Crystal, Theory, Result
"silver alloyed with 0.12% bismuth (Σ5(100) twist GBs, grain size d = 80 nm)", VASP (PBEsol) with Borisov's relation, activation energy for Ag diffusion at the annealed coverage 0.649 eV; solute concentration in the grain interior 0.077 at%; ΔE_seg -0.399 eV
Ag–1% Zr with a grain size of 200 nm and Σ5(310) grain boundaries, our DFT code (PBE) with saddles, activation energy for Ag diffusion at the annealed coverage 0.772 eV; ΔE_seg -0.448 eV
Ag–0.14% Sn with a grain size of 25 nm and Σ5(310) grain boundaries, "PBE saddles and defect formation energies, linear in coverage", activation energy for Ag diffusion at the annealed coverage 0.358 eV